Simulation summary

| Compound | Space group | Theory | Electron DOS effective mass [m_e] | 300 K effective density of conduction-band states N_C [per cm³] | Energy offset of the second conduction band from the first [eV] | Effective mass of holes [m_e] | Valence-band density-of-states effective mass [m_e] | N_v at 300 K [per cm³] |
|---|---|---|---|---|---|---|---|---|
| Pb4SBr6 | Cm, No. 8 | r²SCAN+rVV10 | 0.37 | 5.7e+18 | 0.78 | 3.8 | 4.4 | 2.3e+20 |
| MgCl2·4H2O | Pbcn, No. 60 | r²SCAN+rVV10 | 0.44 | 7.3e+18 | 1.37 | 5.7 | 10 | 8.1e+20 |